{"compound": "a shorted capacitor of polar (Pca21) Hf0.5Zr0.5O2 (001) between W(110) electrodes", "system": "8 cation planes thick, ordered alloy, bcc W strained to fit the film, abrupt single-domain model, polarization counted from cubic fluorite, with 1/2 O added for each outermost cation at its top interface, at the top electrode", "method": "r2SCAN+rVV10", "remark": "this method missed its lab check; includes any change in the interface's bonding", "change in electron Schottky barrier height on polarization reversal (P away from minus toward the electrode) [eV]": 0.31, "switching-induced shift of the electron injection barrier, extrapolated to a thick film (P away from minus toward the electrode) [eV]": 0.30, "effective screening length λ_eff [Å]": 0.024}
{"compound": "shorted FeCAP made of (111)-oriented Pca21 Hf0.5Zr0.5O2 and Ru(0001) electrodes", "system": "6 cation planes thick, ordered alloy, hcp Ru strained to fit the film, abrupt single-domain model, polarization counted from cubic fluorite, with Ta in place of all the outermost cations and 1/2 O added for each outermost cation at its top interface, at the top electrode", "method": "TASK on r2SCAN+rVV10 geometries", "remark": "the same calculation in r2SCAN+rVV10 missed its lab check; includes any change in the interface's bonding", "change in electron Schottky barrier height on polarization reversal (P away from minus toward the electrode) [eV]": -0.03}
{"compound": "a shorted capacitor of wurtzite Al0.67Sc0.33N (0001) between Mo(110) electrodes", "system": "8 cation planes thick, ordered alloy with zigzag chains of the rarer cation, bcc Mo strained to fit the film, abrupt single-domain model", "method": "PBEsol on r2SCAN+rVV10 geometries", "remark": "the same calculation in r2SCAN+rVV10 missed its lab check; includes any change in the interface's bonding", "change in electron Schottky barrier height on polarization reversal (P away from minus toward the electrode) [eV]": -0.34}
{"compound": "short-circuited thin-film capacitor of (001)-oriented P4mm PbZr0.5Ti0.5O3 contacted by the VO2 planes of two SrVO3(001) electrodes", "system": "17 cation planes thick, ending in PbO, ordered alloy, cubic perovskite SrVO3 strained to fit the film, abrupt single-domain model", "method": "LDA on r2SCAN+rVV10 geometries", "remark": "the same calculation in r2SCAN+rVV10 missed its lab check; sensitive to spin; a band edge is near the Fermi level in r2SCAN+rVV10, so carriers may spill into the film; includes any change in the interface's bonding", "change in electron Schottky barrier height on polarization reversal (P away from minus toward the electrode) [eV]": 1.07}
{"compound": "Pt(111)/wz-Al0.67Sc0.33N(0001)/Pt(111) heterostructure under short-circuit conditions", "system": "8 cation planes thick, ordered alloy with zigzag chains of the rarer cation, fcc Pt strained to fit the film, abrupt single-domain model, with Al in place of all the outermost cations at its top interface, at the top electrode", "method": "LDA on r2SCAN+rVV10 geometries", "remark": "the same calculation in r2SCAN+rVV10 missed its lab check; includes any change in the interface's bonding", "change in electron Schottky barrier height on polarization reversal (P away from minus toward the electrode) [eV]": 0.07}
{"compound": "tetragonal PbTiO3(001) thin film (space group P4mm) with platinum (001) top and bottom electrodes shorted together", "system": "17 cation planes thick, ending in PbO, fcc Pt strained to fit the film, abrupt single-domain model, with La in place of all the outermost cations at its top interface, at the top electrode", "method": "PBEsol on r2SCAN+rVV10 geometries", "remark": "the same calculation in r2SCAN+rVV10 missed its lab check; carriers spilled into the film in r2SCAN+rVV10, so barriers and fields reflect a pinned band edge, not the interface; a band edge is near the Fermi level in r2SCAN+rVV10, so carriers may spill into the film; includes any change in the interface's bonding", "change in electron Schottky barrier height on polarization reversal (P away from minus toward the electrode) [eV]": 1.93}
{"compound": "short-circuited TaN(111)/Ga0.67Sc0.33N(0001)/TaN(111) capacitor with a wurtzite film and Ta-terminated electrodes", "system": "monodomain ordered-alloy slab of 8 cation planes, minority cations forming zigzag chains, NaCl-structure TaN strained to be commensurate with the slab", "method": "r2SCAN+rVV10", "remark": "this method missed its lab check; the electrode is strained by up to 6.5%; an interface reacted; includes any change in the interface's bonding", "change in electron Schottky barrier height on polarization reversal (P away from minus toward the electrode) [eV]": 0.70, "switching-induced shift of the electron injection barrier, extrapolated to a thick film (P away from minus toward the electrode) [eV]": 0.74, "effective screening length λ_eff [Å]": 0.028}
{"compound": "shorted FeCAP made of (001)-oriented Pca21 Hf0.5Zr0.5O2 and (111)-oriented, titanium-terminated TiN electrodes", "system": "10 cation monolayers, chemically ordered, rocksalt TiN epitaxially strained to the ferroelectric, atomically sharp interfaces, monodomain, P referenced to the Fm-3m fluorite phase", "method": "spin-polarized r2SCAN+rVV10 on geometries relaxed without spin", "remark": "the same calculation in r2SCAN+rVV10 missed its lab check; includes any change in the interface's bonding", "change in electron Schottky barrier height on polarization reversal (P away from minus toward the electrode) [eV]": 0.30}